DFT-r2SCAN gives MgIrO₄ in Pnc2 a shear modulus G of 89 GPa and an elastic modulus of 226 GPa. DFT-r2SCAN predicts that Pd5TlGe in P4/mmm has a shear modulus G of 49 GPa and an elastic modulus of 132 GPa.